First-principles data

crystal, space group, system, functional, remark, result
aluminum nitride, -, "iridium dopant on an aluminum site (Ir_Al), net magnetization 2 μB (q = -2), 1 μB (q = -3), metastable geometry for q = -3", DD-r2SCAN, such values missed their lab check, "relaxation energy (charge -2, from the geometry of charge -3) 0.90 eV; Huang Rhys factor (charge -2, from the geometry of charge -3) 36; effective phonon energy (charge -2, along the -2/-3 configuration coordinate) 21 meV; relaxation energy (charge -3, from the geometry of charge -2) 0.80 eV; Huang Rhys factor (charge -3, from the geometry of charge -2) 29; effective phonon energy (charge -3, along the -2/-3 configuration coordinate) 22 meV"
(100) barium fluoride surface, "Fm-3m, No. 225", "fluorite-type structure, 15.5 Å slab, relaxed in the 1×1 cell, a cut that shares one atomic plane's atoms between the two sides, with F outermost on both sides", DFT-r2SCAN, on a k-mesh that may miss the band edges, calculated band gap of the slab (with its surface states) 6.36 eV